First-principles data

Task: estimate the DFT (r2SCAN) result for a crystalline W₃ZrN₄ gate on amorphous HfO₂ (remark: a learned potential made the glass; this method failed its lab check).
Answer: effective gate work function φ_m,eff 4.486 eV

Q: What does r2SCAN+rVV10 give for TaTe₂ (20-1) [C2/m]/BP (111)B [F-43m]?
A: The shortest nearest-neighbour distance across the interface is 3.26 Å and the interface dipole (ID) is -0.92 eV.